When cleavage along a (0001) plane doped with Cr at Ru sites in elemental ruthenium (Ru) (No. 194) (3.95 Cr atoms/nm² (1 per 4 primitive surface cells), charge-neutral supercell, cleaved between atomic layers 2.13 Å apart) is calculated with r²SCAN (remark: r2SCAN probably overstates the clean faces' magnetism), the largest atomic magnetic moment (at a rigid opening of 2.2 Å) is 2.84 μB and the largest atomic magnetic moment (rigidly separated, far apart) is 2.86 μB.
We ran PW6B95-D3(BJ)//ωB97X-D3(BJ) on the reactant complex of the gas-phase abstraction Rh(MeCp)(chd) + Br → Rh(cyclo[C(CH2)CHCHCHCH])(chd) + HBr (doublet; chd: 1,3-cyclohexadiene) (remark: not checked against measurements) and found that its enthalpy at 298 K relative to the separated reactants is -107.4 kJ/mol.
We ran PBE0-D3(BJ)//ωB97X-D3(BJ) on gaseous TeMe(NEt2) (name: (diethylamido)(methyl)tellurium) (remark: not checked against measurements) and found that its vertical ionization energy is 7.61 eV and its adiabatic electron affinity (the anion is in loosely held pieces) is 0.49 eV.
We ran LAK on r²SCAN geometries on an O atom (bonded to 3 Ga; 3.79 Å from the defect) at an O vacancy (charge +2; the missing O was bonded to 3 Ga; nearest metals Ga at 2.1 Å, Ga at 2.4 Å, Ga at 3.0 Å, Ga at 3.1 Å and Ga at 3.6 Å) in amorphous In-Ga-O with In:Ga = 1:5 (remark: such values missed their lab check; a learned potential made the glass; includes a lasting rearrangement of the glass) and found that its quadrupole coupling C_Q of ¹⁷O is 4.54 MHz.
When Co(NO) adsorbed on Al/Co-terminated CoAl(110) precovered with 11.0 O per nm² (0.91 nm² cell) is calculated with RPBE//rev-vdW-DF2 (remark: the same calculation in rev-vdW-DF2 missed its lab check on clean surfaces; may include the slab's own magnetism), the formation energy (against Co(s), NH3(g), H2O(g) and H2(g)) is 2.84 eV.
We ran HSE06 on Be on Ga's site next to Be on Ga's site in wurtzite GaN (P63mc) (charge -1, spin 1/2, about Cs symmetry, nucleus: N with 1 Be at 1.83 Å and 3 Ga at 1.93 Å, 2.76 Å from the atom with the most spin) and found that its isotropic ¹⁴N hyperfine coupling a is 12.5 MHz, its axial ¹⁴N hyperfine coupling b (A∥ = a + 2b) is 3.15 MHz, its quadrupole coupling eQVzz/h of ¹⁴N is -0.69 MHz, its field-gradient asymmetry η is 0.32, its net spin on the atom (in its Voronoi cell) is 0.058 electrons and its net s spin on the atom (in its PAW sphere) is 0.005 electrons.
We ran PBEsol on HSE06 geometries on an iridium-on-zirconium substitution in monoclinic zirconium(IV) oxide (No. 14) (charge +2, spin 3/2, about C1 symmetry, nucleus: Zr with 7 O at 2.03 to 2.42 Å, 3.4 Å from the atom with the most spin) (remark: hardly checked against measurements for such a metal; the isotropic part lacks core polarization) and found that its axial ⁹¹Zr hyperfine coupling b (A∥ = a + 2b) is -0.89 MHz.
We ran DD-r²SCAN on Nb on Ga's site in zinc-blende GaAs (F-43m) (net spin 1 μB at charge +1 and 2 μB at charge 0) and found that its mass-weighted displacement ΔQ between the charge states (+1/0) is 1.31 amu^½ Å and its largest displacement of an atom between the charge states (+1/0) is 0.04 Å.
When gaseous SiH3(NSi2H6) (name: trisilylamine (TSA)) is calculated with G0W0@ωB97X-D3(BJ)//ωB97X-D3(BJ), the binding energy of occupied level 7 (counted from the highest, with levels of like energy grouped) is 17.1 eV and the binding energy of occupied level 8 (counted from the highest, with levels of like energy grouped) is 18.7 eV.
We ran HISS on a germanium vacancy in rutile germanium(IV) oxide (M_tot = 2 μ_B at q = 0, M_tot = 1 μ_B at q = -1) (remark: the same atoms are lower as another defect; such values missed their lab check) and found that its relaxation energy (charge 0, from the geometry of charge -1) is 1.33 eV, its Huang Rhys factor (charge 0, from the geometry of charge -1) is 29, its effective phonon energy (charge 0, along the 0/-1 configuration coordinate) is 40 meV, its relaxation energy (charge -1, from the geometry of charge 0) is 1.63 eV, its Huang Rhys factor (charge -1, from the geometry of charge 0) is 34 and its effective phonon energy (charge -1, along the 0/-1 configuration coordinate) is 43 meV.
When TaCl* → Ta* + Cl* bond scission on Si-terminated TaSi2 (10-12) pre-covered with 15.7 Si nm⁻² (in-plane cell area 1.53 nm²) is calculated with r²SCAN+rVV10//rev-vdW-DF2 (remark: this method puts whole depositions too far uphill; an adsorbed state may be short-lived; the surface itself rearranges; the layer rearranges into a lower form than its reference; the layer has a lower arrangement that the search missed; the layer is metastable), the reaction energy (each species adsorbed separately) is 0.86 eV.
When an ordered monolayer of the amine C10H6F17N (R-NH2 → RNH2*, R = 1H,1H,2H,2H-perfluorodecyl) on Cu(100) (clean surface) (2.63 molecules/nm², 1 per cell) is calculated with BEEF-vdW on rev-vdW-DF2 geometries (remark: this kind of calculation missed its lab check; such changes were mostly too negative), the change in work function on coating is -0.89 eV.